Task: estimate the PBEsol result for tetragonal KPb in #123.
Answer: computed band gap 0.00 eV